First-principles data

[r2SCAN+rVV10] clean CoO(100), reaction Co* + WCl6(g) → [1 W in Co's place, with 4 Cl adsorbed]* + CoCl2(g) at a top Co atom (originally bonded to 5 O), in-plane supercell area: 1.42 nm2 (remark: not checked against measurements): reaction energy of the conversion = -3.63 eV
[RPBE//r2SCAN+rVV10] amorphous SiO2 with 1.4 free OH per nm², reaction Si* + 2 Al(CH3)3(g) → [2 Al in Si's place, with 2 CH3 adsorbed]* + Si(CH3)4(g) at a top Si atom (originally bonded to 4 O), 1.45 nm² cell (remark: not checked against measurements; a state may be metastable; another Si also takes a fifth neighbour, which the equation doesn't show; one patch of a glass that a learned potential made; the site is in a strained three-membered ring; the surface is metastable, as it has a lower form): reaction energy of the conversion = -3.65 eV
[HSE06-D3(BJ)//r2SCAN+rVV10] bare bixbyite Sc2O3(111), reaction Sc* + Ga(CH3)3(g) → [1 Ga in Sc's place]* + Sc(CH3)3(g) at a top Sc atom (originally bonded to 5 O), 1.67 nm² cell (remark: not checked against measurements): reaction energy of the conversion = 5.39 eV
[r2SCAN+rVV10] clean anatase TiO2(101), reaction Ti* + SiBr4(g) → [1 Si in Ti's place]* + TiBr4(g) at a top Ti atom (originally bonded to 5 O), in-plane supercell area: 1.55 nm2 (remark: not checked against measurements): reaction energy of the conversion = -0.31 eV
[r2SCAN+rVV10] clean CaO(100), reaction Ca* + ZrCl4(g) → [1 Zr in Ca's place, with 2 Cl adsorbed]* + CaCl2(g) at a top Ca atom (originally bonded to 5 O), in-plane supercell area: 1.37 nm2 (remark: not checked against measurements): reaction energy of the conversion = -2.26 eV